When GaAl3Sb3As (Pmm2) (+1.5% biaxial strain in the (100) plane) is calculated with HSE06, the computed lowest direct band-gap energy E_dir is 1.114 eV, the strain energy is 4.869 meV/atom and the mean biaxial stress (tension positive) is 1.855 GPa.